Calculated properties

[r2SCAN-L] orthorhombic Ga₂Ti (space group No. 65), +2.4% uniaxial strain along [010]: mean density of states in a window of roughly ±0.2 eV centred on EF = 0.442 states/eV per atom
[PET-OMat-S (machine-learned potential)] monoclinic Mo₂V₂O₇ (space group No. 12) (remark: doubtful: it relaxed to a cell whose proportions differ from the given one's by over 8%): volume per atom = 13.7 Å^3/atom
[BLYP] LaZnIn (space group P63mc): mean density of states in a window of roughly ±0.2 eV centred on EF = 0.169 states/eV per atom
[HSE06 hybrid DFT] rhombohedral Cr₂Ti₂HfN₅ (space group No. 166) (remark: not the ground state; doubtful): spin polarization P close to the Fermi level = -14.14 %